DFT results

Formula, Space group, Theory, Result
La3NiGa5, P-62m, r2SCAN, partial DOS of La 5d states at EF per eV and La atom 0.56; partial DOS of La 4f states at EF per eV and La atom 0.066; partial DOS of Ni 3d states at EF per eV and Ni atom 0.60; partial DOS of Ga 4s states at EF per eV and Ga atom 0.078; partial DOS of Ga 4p states at EF per eV and Ga atom 0.31
FeNi9Al2, P4/mmm, r2SCAN, partial DOS of Fe 3d states at EF per eV and Fe atom 0.16; partial DOS of Ni 3d states at EF per eV and Ni atom 0.48; partial DOS of Al 3p states at EF per eV and Al atom 0.13
Pd2PtTe2, Ibam, r2SCAN, partial DOS of Pd 4d states at EF per eV and Pd atom 0.48; partial DOS of Pt 5d states at EF per eV and Pt atom 0.64; partial DOS of Te 5s states at EF per eV and Te atom 0.068; partial DOS of Te 5p states at EF per eV and Te atom 0.66
SrAg10Ga2, Fmmm, r2SCAN, partial DOS of Sr 4d states at EF per eV and Sr atom 0.41; partial DOS of Ag 4d states at EF per eV and Ag atom 0.042; partial DOS of Ga 4s states at EF per eV and Ga atom 0.068; partial DOS of Ga 4p states at EF per eV and Ga atom 0.43
TlLa5Te4, I4/m, r²SCAN+rVV10, partial DOS of Tl 6s states at EF per eV and Tl atom 0.004; partial DOS of Tl 6p states at EF per eV and Tl atom 0.39; partial DOS of La 5d states at EF per eV and La atom 0.61; partial DOS of La 4f states at EF per eV and La atom 0.13; partial DOS of Te 5s states at EF per eV and Te atom 0.004; partial DOS of Te 5p states at EF per eV and Te atom 0.060
La6In2Sb, P-62m, r2SCAN, partial DOS of La 5d states at EF per eV and La atom 0.81; partial DOS of La 4f states at EF per eV and La atom 0.087; partial DOS of In 5s states at EF per eV and In atom 0.019; partial DOS of In 5p states at EF per eV and In atom 0.60; partial DOS of Sb 5s states at EF per eV and Sb atom 0.023; partial DOS of Sb 5p states at EF per eV and Sb atom 0.14
Zr8C3N2, C2/m, r2SCAN, partial DOS of Zr 4d states at EF per eV and Zr atom 0.51; partial DOS of C 2p states at EF per eV and C atom 0.052; partial DOS of N 2p states at EF per eV and N atom 0.046
La2ScSn2, P4/mbm, r2SCAN, partial DOS of La 5d states at EF per eV and La atom 0.62; partial DOS of La 4f states at EF per eV and La atom 0.061; partial DOS of Sc 3d states at EF per eV and Sc atom 0.88; partial DOS of Sn 5s states at EF per eV and Sn atom 0.009; partial DOS of Sn 5p states at EF per eV and Sn atom 0.20